Calculated properties

r2SCAN, harmonic run on K2PtAs2 (Cmcm), element: Pt finished: single-axis r.m.s. atomic displacement √⟨u²⟩ of Pt at T = 298 K (r2SCAN meta-GGA) = 0.156 Å